Simulation summary

formula & case & method & remark & core-level Mo 3d5/2 binding energy (from the Fermi level, calibrated to one measured line) [eV] & core-level Mo 3d5/2 binding-energy shift (relative to the substrate's own line) [eV] \\
\hline
clean (110) surface of molybdenum & surface Mo atom (bonded to 10 Mo, and to I of the adsorbate; level with the adsorbate-free surface's top heavy atom; one of 2 alike) beside intact adsorbed HI, coverage 0.89 per nm² & PBEsol ΔSCF on r2SCAN+rVV10 geometries & its lab check passed, but had no case like this; at best metastable, as a reacted form is lower & 227.69 & -0.21 \\